Computed values

[PET-MAD-S 1.6 (machine-learned potential)] HfZr4CN4 (R3m), ε_biax = +3% in the (0001) plane: strain energy = 27.19 meV/atom, mean in-plane stress σ∥ (positive = tensile) = 11.73 GPa
[DFT-PBE] YAuO2 (P63/mmc), ε_biax = -1.5% in the (0001) plane: strain energy = 4.350 meV/atom, mean in-plane stress σ∥ (positive = tensile) = -2.618 GPa
[PET-OMat-S (machine-learned potential)] ordered CdSe0.2Te0.8 (R3m), ε_biax = -1.2% in the (0001) plane: strain energy = 2.220 meV/atom, mean in-plane stress σ∥ (positive = tensile) = -0.840 GPa
[DFT-PBEsol] Cs4HfZrI12 (R-3m), ε_biax = -2% in the (10-10) plane: strain energy = 2.594 meV/atom, mean in-plane stress σ∥ (positive = tensile) = -0.509 GPa
[EAM (force field)] TaMo5 (Cmmm), ε_biax = -1% in the (001) plane: strain energy = 4.441 meV/atom, mean in-plane stress σ∥ (positive = tensile) = -4.479 GPa
[DFT-PBEsol] MgZnSe2 (R3m), +3% uniaxial strain along [0001]: strain energy = 5.135 meV/atom, axial stress under uniaxial loading (tensile positive) = 2.346 GPa
[PET-OMat-S (machine-learned potential)] NbWGeSi3 (Amm2), ε_biax = +2.4% in the (100) plane: strain energy = 23.42 meV/atom, mean in-plane stress σ∥ (positive = tensile) = 9.947 GPa
[GFN1-xTB (tight binding)] GaAl2PAs2 (I-4m2), (001)-plane biaxial strain: +3%, cell clamped out of plane: strain energy = 16.21 meV/atom, mean in-plane stress σ∥ (positive = tensile) = 3.612 GPa
[SevenNet-0 (machine-learned potential)] Ba2Hf2O5S (I4/mmm), -2.25% strain applied along the [110] axis: strain energy = 6.031 meV/atom, axial stress under uniaxial loading (tensile positive) = -5.374 GPa
[PET-OMAD-S (machine-learned potential)] TaNb5N6 (Cm), +1.5% biaxial strain in the (001) plane: strain energy = 8.245 meV/atom, mean in-plane stress σ∥ (positive = tensile) = 8.271 GPa
[DFT-PBE] GeSe, sheet, +1% biaxial strain in its plane: strain energy = 1.346 meV/atom, average in-plane stress σ2D (+ tensile, − compressive) = 0.496 N/m
[GFN1-xTB (tight binding)] α-Ga2O3, (0001)-plane biaxial strain: +1.6%, cell clamped out of plane: strain energy = 5.655 meV/atom, mean in-plane stress σ∥ (positive = tensile) = 5.258 GPa
[WC] cubic perovskite BaTiO3, ε_biax = -2% in the (001) plane: strain energy = 12.25 meV/atom, mean in-plane stress σ∥ (positive = tensile) = -8.063 GPa
[DFT-r2SCAN] cubic CaF2, -0.75% strain applied along the [110] axis: strain energy = 0.336 meV/atom, axial stress under uniaxial loading (tensile positive) = -0.789 GPa
[DFT-PBE] Ta4Ru2C3N3 (P-62m), (10-10)-plane biaxial strain: +3%, cell clamped out of plane: strain energy = 42.78 meV/atom, mean in-plane stress σ∥ (positive = tensile) = 19.33 GPa
[rigid-ion Morse (force field)] CaSrTi2O6 (P4mm), ε_biax = +1.5% in the (001) plane (remark: doubtful): strain energy = 4.433 meV/atom, mean in-plane stress σ∥ (positive = tensile) = 3.933 GPa